{"compound": "Ti impurity at the Σ7 (21-30)[0001] symmetric tilt grain boundary in hexagonal close-packed Ru", "system": "Ru-site substitution at the site of greatest compression, GB area per solute 0.61 nm²", "method": "r²SCAN", "remark": "this method missed its lab check", "segregation energy from a substitutional site in bulk Ru (negative if bound) [eV]": -0.43}